DFT results

tetragonal SnZn4Sr2Ge3 in P-4m2 by r²SCAN -> average Bader volume per Sr atom 19.3 Å3, average Bader volume per Zn atom 17.4 Å3, average Bader volume per Sn atom 27.0 Å3, average Bader volume per Ge atom 25.5 Å3
monoclinic UK2O2F4 in C2/m by r²SCAN -> average Bader volume per K atom 19.5 Å3, average Bader volume per U atom 14.6 Å3, average Bader volume per O atom 16.1 Å3, average Bader volume per F atom 15.8 Å3